First-principles data

Within ωB97M-V/SMD//B3LYP-D4, the aqueous oxidation of the Ge-Si bond of Ge(SiH3)(OH)F-SiH3 (a cluster model of SiGe) by H2O2 (3 further explicit waters, etchant at 1 mol/L, multistep oxidation) (remark: this method missed its lab check; rough, as its top isn't a saddle; ωB97M-V's barriers for Ge and SiGe are far above those from measured etch rates) is found to have a ΔG‡ component at 25 °C from the electronic energy in vacuum of 7.0 kJ/mol, a continuum solvation contribution to the Gibbs energy of activation at 25 °C of 17.8 kJ/mol, a zero-point correction to the Gibbs free energy barrier at 25 °C of -2.9 kJ/mol, a thermal correction to ΔH‡ at 25 °C (ZPE not included) of -1.3 kJ/mol and an entropy correction (-TΔS) to the Gibbs activation energy at 25 °C of 53.3 kJ/mol.

W_Ga near the a-Al2O3/a-InGaZnO4 interface (5-coordinated site (all O) in amorphous InGaZnO4, 0.6 Å away from interface 2) was studied in r2SCAN (remark: one site in one model; one charge is only metastable; the glass itself may hold the carrier; not converged with the cell's size; an unsure charge correction), where its Et − Ev (+3/+2), a-InGaZnO4 equals 2.20 eV.